Simulation summary

1. TaAlBa2O6 (#225): r2SCAN mean atomic volume 13 Å³ per atom
2. Y5GaTe4 (C2/c): r²SCAN+rVV10 mean atomic volume 29 Å³ per atom
3. HfTiO4 (C2): r2SCAN mean atomic volume 13 Å³ per atom
4. Mg3Li4O5 (#166): r2SCAN mean atomic volume 9 Å³ per atom
5. Sn2NaK3S6 (#12): r²SCAN+rVV10 mean atomic volume 24 Å³ per atom
6. Li47MoO24 (Pm): r2SCAN mean atomic volume 8 Å³ per atom
7. NiScEr (#6): r2SCAN mean atomic volume 20 Å³ per atom
8. Sb5O6Cl3 (#148): HSE06 mean atomic volume 52 Å³ per atom